Simulation summary

| compound | symmetry | case | functional | result |
|---|---|---|---|---|
| Cu2HgSiS2Se2 | Fmm2 | - | r2SCAN | bulk elastic modulus 71 GPa |
| CdTiP2O8 | C2/m | - | PBEsol | average volume per atom 12.2 Å³ per atom |
| ordered LiBr0.5I0.5 | P4/mmm | - | HSE06 | calculated energy gap 5.54 eV |
| Ti2Ag5 | I4/mmm | +0.75% uniaxial strain along [100] | r2SCAN | average volume per atom 17.2 Å³ per atom |
| PbMgSSe | R3m | at 2 GPa | r2SCAN | lattice parameter a 3.961 angstrom; unit-cell parameter c 80.20 angstrom; crystal density 6.264 g/cm³; mean nearest-neighbour distance 2.780 angstrom; shortest Pb–X distance (X in the first shell) 2.900 angstrom; d_max from Pb to its first coordination shell 3.011 angstrom |
| Pb2AgCuS2F2 | P-4m2 | - | HSE06 | electron effective mass m* 0.78 mₑ |
| Sc4SbTe2Se | I4/mmm | - | MACE-MPA-0 (machine-learned potential) | shear modulus (VRH average) 34.88 GPa; Hill Young's modulus EH 88.57 GPa; C11 153.1 GPa; C12 15.05 GPa; C13 21.49 GPa; C33 154.3 GPa |
| CuAl2-type FeSn2 | - | +1.5% [100]/[001] shear strain | MVS | net magnetization 0.60 Bohr magnetons per atom |
| La4IrRh3Au2 | Cm | - | r2SCAN | density of states N(E) averaged over approximately EF ± 0.2 eV 0.661 states/eV per atom |
| TaPt7 | I4/mmm | - | PBEsol | crystal density 21.07 g/cm³; mean nearest-neighbour distance 2.750 angstrom; lattice parameter a 3.941 angstrom; unit-cell parameter c 15.69 angstrom; average Pt-site bond length (12 nearest neighbors) 2.787 angstrom |
| Al2Co | I41/amd | - | MACE-MPA-0 (machine-learned potential) | average volume per atom 14.0 Å³ per atom |
| Lu2GaSi2 | Immm | - | PBEsol | lowest optical-branch frequency at the BZ center (negative for an imaginary mode) 96.26 1/cm |
| RuRh4Ni5 | P3m1 | under biaxial strain of +0.75% in the (0001) plane | PET-OMat-S (machine-learned potential) | average volume per atom 12.8 Å³ per atom |
| Au5AgSb | P4/mmm | -1.5% biaxial strain in the (100) plane | r2SCAN | unit-cell parameter c 8.130 angstrom; crystal density 14.71 g/cm³; mean nearest-neighbour distance 2.864 angstrom; shortest Sb–X distance (X in the first shell) 2.841 angstrom; d_max from Sb to its first coordination shell 2.871 angstrom; (100) out-of-plane strain 2.395 % |
| Ag2SnP2 | P-3m1 | - | PET-MAD-S 1.6 (machine-learned potential) | lowest optical-branch frequency at the BZ center (negative for an imaginary mode) 78.72 1/cm |
| PdNi2Sn | P4/mmm | - | PET-OMat-S (machine-learned potential) | average volume per atom 14.2 Å³ per atom |